Compound & Symmetry & System & Theory & Remark & Result \\
\hline
CdPbS2 & P4/mmm & - & LDA & - & cell volume per atom 22.4 Å^3/atom \\
orthorhombic PbSbO$_2$I & Cmcm & - & MS0 & - & cell volume per atom 22.3 Å^3/atom \\
rhombohedral ZrHf$_2$Al$_4$C$_6$ & R3m & substitutional N on the C site (site 2 of 6), 1-in-24 replacement & r²SCAN+SOC & doubtful: it includes the strain energy of another functional's geometry & ΔE$_{sub}$ -3.36 eV \\
ScNaCs$_2$H$_6$ & - & (110)-oriented film, ~9 Å thick & PBEsol & - & VBM depth below vacuum 4.94 eV \\
monoclinic Ga$_5$InTe$_4$S$_2$ & Cm & ultrathin sheet, 2-layer stack & HSE06+D3(BJ) & - & calculated VBM–CBM gap 1.96 eV \\
hexagonal Al$_3$PtCa$_2$ & P6$_3$/mmc & neutral Al monovacancy, 36 atoms/cell & r2SCAN & - & average outward displacement of the defect's nearest neighbors 0.005 angstrom; largest displacement of a host atom 0.172 angstrom \\
Ru$_2$Cl$_5$I & Amm2 & neutral chlorine vacancy (V$_\text{Cl}$) (site 1 of 3), 32-atom cell & BEEF-vdW & - & density of electronic states g(E) within roughly 0.4 eV on either side of the Fermi level 0.775 states/eV per atom \\
tetragonal SnAl$_6$ZnN$_8$ & P-42m & - & HSE06 & - & calculated largest E$_g$ near the Fermi energy 3.284 eV; calculated electronic gap between occupied and empty levels 3.284 eV \\